Calculated properties

We ran r2SCAN on tetragonal SnGeO4 (I4_1md) and found that its static permittivity is 15. When trigonal ZnPdTeO6 (P-31c) (at 600 K) is calculated with r2SCAN, the median free path (heat carriers) is 15 nm, the median speed (heat carriers) is 3.2 km/s and the median lifetime (heat carriers) is 4.7 ps. When BaCuPS4 (I-4) is calculated with r²SCAN and r²SCAN+rVV10 (remark: signs depend on the cell's orientation), the Pockels coefficient (r51) is 11.8 pm/V, the Pockels coefficient (r41) is 9.09 pm/V, the Pockels coefficient (r13) is 5.98 pm/V and the Pockels coefficient (r63) is 2.77 pm/V. When tetragonal BaS2 (I4/mcm) is calculated with r²SCAN+rVV10, the vibrational free energy (50 K) is 31 meV/atom, the vibrational free energy (100 K) is 26 meV/atom, the vibrational free energy (200 K) is 4 meV/atom, the vibrational free energy (298 K) is -28 meV/atom, the vibrational free energy (600 K) is -170 meV/atom and the vibrational free energy (1000 K) is -417 meV/atom. When beta-Zn3As2O6 is calculated with r2SCAN, the mean phonon frequency (Zn) is 183 cm-1, the mean phonon frequency (As) is 241 cm-1 and the mean phonon frequency (O) is 444 cm-1. When hexagonal La3FeInS7 (P6_3) (at 300 K) is calculated with r2SCAN, the lattice thermal conductivity (a) is 0.71 W/(m K), the lattice thermal conductivity (b) is 0.71 W/(m K) and the lattice thermal conductivity (c) is 1.1 W/(m K). When orthorhombic Ba2CrS3 (Pnma) (at 300 K) is calculated with r²SCAN+rVV10, the median speed (heat carriers along the worst direction) is 1.6 km/s and the median lifetime (heat carriers along the worst direction) is 16 ps. When orthorhombic Ca5Ga6O14 (Cmc2_1) is calculated with r2SCAN, the elastic constant (C11) is 180 GPa, the elastic constant (C12) is 71.9 GPa, the elastic constant (C13) is 69.5 GPa, the elastic constant (C22) is 187 GPa, the elastic constant (C23) is 62.4 GPa and the elastic constant (C33) is 181 GPa. We ran r2SCAN on ZnZrNb2O8 (P2) (at 300 K) and found that its cubic forces at classical thermal displacements percent of harmonic is 14, its four phonon percent of heat carrying phonons scattering is 9 and its tunnelling percent of conductivity is 17. We ran r2SCAN on Sr2YGaS5 (Cmc21) (at 600 K) and found that its lattice thermal conductivity is 1.3 W/(m K), its isotopically pure lattice thermal conductivity is 1.3 W/(m K), its lattice thermal conductivity in 100 nm grains is 1.1 W/(m K), its lattice thermal diffusivity is 0.74 mm²/s, its isochoric heat capacity is 1.69 MJ/(m³ K) and its heat capacity weighted anharmonic linewidth percent of frequency is 4.2. We ran r²SCAN+rVV10 and r²SCAN on cristobalite-like GeSe2 (I-42d) and found that its mean longitudinal polar phonon is 22 meV. When tetragonal Mn3Co4Al (I4/mmm) is calculated with r2SCAN, the percent change of axes for 1 percent of volume (a) is 0.32 and the percent change of axes for 1 percent of volume (c) is 0.35.